First-principles data

GaSe, 2D sheet, two layers, turned 180°, Se over a hollow by PET-OMat-S+D3(BJ) (machine-learned potential) → bilayer E_bind per unit area 0.283 J/m²
WSSe, 2D sheet, two layers, parallel, S over Se by PBE+D3(BJ) → bilayer E_bind per unit area 0.370 J/m²
GeSc₂Se₂Te₂, 2D sheet, two layers, turned 180°, Se over Se by DFT-LDA → bilayer E_bind per unit area 0.170 J/m²
Sb2SeTe2, sheet, two layers, parallel, Te over Se by PBE+D3(BJ) → bilayer E_bind per unit area 0.243 J/m²
PtS₂, 2D sheet, two layers, turned 180°, S over a deeper S by PET-OMat-S+D3(BJ) (machine-learned potential) → bilayer E_bind per unit area 0.467 J/m²
Bi2S3, sheet, two layers, parallel, S over S by PET-OMAD-S+D3(BJ) (machine-learned potential) → bilayer E_bind per unit area 0.323 J/m²
InTe, 2D sheet, two layers, turned 180°, Te over a hollow by LDA (VWN) (remark: doubtful: it includes the strain energy of another functional's geometry) → bilayer E_bind per unit area 0.187 J/m²
CuI, 2D sheet, two layers, parallel, I over I by PBE+D3(BJ) → bilayer E_bind per unit area 0.220 J/m²
WSTe, 2D sheet, two layers, turned 180°, S over Te by DFT-LDA → bilayer E_bind per unit area 0.178 J/m²
InGaSSe, 2D sheet, two layers, parallel, Se over S by r²SCAN+D3(BJ) → bilayer E_bind per unit area 0.158 J/m²
InGaTe₂, 2D sheet, two layers, parallel, Te over Ga by PBE+D3(BJ) → bilayer E_bind per unit area 0.304 J/m²
BiSbSeTe₂, 2D sheet, two layers, turned 180°, Te over Se by PBE+D3(BJ) → bilayer E_bind per unit area 0.230 J/m²
Sb₂Se₂Te, 2D sheet, two layers, turned 180°, Se over Se by DFT-LDA → bilayer E_bind per unit area 0.264 J/m²
Zn₂PI, 2D sheet, two layers, parallel, I over P by PET-MAD-S 1.6+D3(BJ) (machine-learned potential) → bilayer E_bind per unit area 0.231 J/m²
CaCl2, sheet, two layers, parallel, Cl over a deeper Cl by PBE+D3(BJ) → bilayer E_bind per unit area 0.168 J/m²
PtSe₂, 2D sheet, two layers, parallel, Se over a deeper Se by PET-OMat-S+D3(BJ) (machine-learned potential) → bilayer E_bind per unit area 0.646 J/m²
SnBiSbTe₄, 2D sheet, two layers, parallel, Te over Bi by rVV10 → bilayer E_bind per unit area 0.368 J/m²
MoSSe, 2D sheet, two layers, parallel, S over Se by PBE+D3(BJ) → bilayer E_bind per unit area 0.345 J/m²
ZrS₂, 2D sheet, two layers, parallel, S over Zr by PBE+D3(BJ) → bilayer E_bind per unit area 0.340 J/m²
CdF₂, 2D sheet, two layers, turned 180°, F over F by PBE+D3(BJ) → bilayer E_bind per unit area 0.108 J/m²
PtSSe, 2D sheet, two layers, parallel, S over Se by PBE+D3(BJ) → bilayer E_bind per unit area 0.285 J/m²
InGaSe₂, 2D sheet, two layers, turned 180°, Se over Se by PBE+D3 → bilayer E_bind per unit area 0.183 J/m²
InAlO₃, 2D sheet, two layers, turned 180°, O over Al by PET-OMat-S+D3(BJ) (machine-learned potential) → bilayer E_bind per unit area 0.377 J/m²
ZrCl, 2D sheet, two layers, turned 180°, Cl over Zr by PBE+D3(BJ) → bilayer E_bind per unit area 0.324 J/m²